Calculated properties

| formula | space group | theory | DOS near EF (about ±0.2 eV) [states/eV per atom] | spin polarisation of the electronic states near the Fermi level [%] | maximum spin magnetic moment on a single atom [μ_B] | orbital magnetic moment of the most magnetic element [μ_B] |
|---|---|---|---|---|---|---|
| Co3Pd2 | P-3m1 | GGA-PBEsol | 1.010 | -41.44 | 1.794 | 0.089 |